## gaseous SnOI2, name: diiodooxotin
G0W0@ωB97X-D3(BJ)//ωB97X-D3(BJ) results
remark: not checked against measurements
ionization energy of occupied level 2, counted from the highest, degenerate levels grouped: 10.0 eV
ionization energy of occupied level 3, counted from the highest, degenerate levels grouped: 10.5 eV
ionization energy of occupied level 4, counted from the highest, degenerate levels grouped: 10.7 eV
ionization energy of occupied level 5, counted from the highest, degenerate levels grouped: 10.7 eV
ionization energy of occupied level 6, counted from the highest, degenerate levels grouped: 11.5 eV
ionization energy of occupied level 7, counted from the highest, degenerate levels grouped: 11.8 eV

## gaseous Ga(NH2), name: amidogallium
G0W0@ωB97X-D3(BJ)//ωB97X-D3(BJ) results
remark: not checked against measurements
ionization energy of occupied level 2, counted from the highest, degenerate levels grouped: 9.4 eV
ionization energy of occupied level 3, counted from the highest, degenerate levels grouped: 14.5 eV
ionization energy of occupied level 4, counted from the highest, degenerate levels grouped: 15.9 eV
ionization energy of occupied level 5, counted from the highest, degenerate levels grouped: 25.1 eV
ionization energy of occupied level 6, counted from the highest, degenerate levels grouped: 25.8 eV
ionization energy of occupied level 7, counted from the highest, degenerate levels grouped: 26.2 eV